First-principles data

Sn5AuIr4 (space group P4/mmm) / DFT (LDA) / calculated E_gap: 0.00 eV
AgAuI4 (space group C2/m) / rev-vdW-DF2 / calculated E_gap: 0.00 eV
cinnabar-type mercury oxide, +1.5% biaxial strain parallel to (10-10) / HSE06+D3 / calculated E_gap: 2.73 eV [measured: unstrained HgO (Pnma): band gap 2.2 eV]
silicon dioxide (SiO2) (space group P21/c) / hybrid DFT (HSE06) / calculated E_gap: 7.57 eV [measured: SiO2 (quartz, P3121): band gap 9.0 eV (approximate)]
Zn2Ni4Sc3 (space group C2/m) / hybrid DFT (HSE06) / calculated E_gap: 0.00 eV
Co3Ru7 (space group P-6m2) / DFT-PBEsol / calculated E_gap: 0.00 eV
Ti4Sn3SrO12 (space group Amm2), -0.5% uniaxial deformation along [010] / DFT-PBEsol / calculated E_gap: 1.19 eV
C2H12F6N6Ti (space group C2/m), -1.2% biaxial strain parallel to (001) / r2SCAN0 / calculated E_gap: 5.43 eV